DFT results

H-terminated Si(111) (one H per surface Si atom), etch step (*Si)GeCl3 + H2O(g) → *SiH + GeCl3(OH)(g) (H2O breaking the last Ge-Si back bond), A_cell = 1.15 nm² / transition-state theory on HSE06-D3(BJ)//r2SCAN+rVV10 (remark: r2SCAN+rVV10 missed its lab check on barriers) / log10 of the rate of passage through the TS in s⁻¹ per free site from the gas-phase reactant at 1 Torr and 25 °C -35.1 / log10 of the rate of passage through the TS in s⁻¹ per free site from the gas-phase reactant at 1 Torr and 250 °C -18.9 / log10 of the rate of passage through the TS in s⁻¹ per free site from the gas-phase reactant at 1 Torr and 600 °C -10.1 / log10 of the elementary-step rate constant in s⁻¹ from the adsorbed state at T = 25 °C -29.6 / log10 of the elementary-step rate constant in s⁻¹ from the adsorbed state at T = 250 °C -12.2